| Crystal | Symmetry | Method | Result |
|---|---|---|---|
| Ni3VS4 | C2/m | r2SCAN, from the Fermi surface | mean plasma frequency 0.95 eV |
| Se2Br2 | P21/c | r2SCAN+D4 | formation energy from the elements -0.09 eV per atom |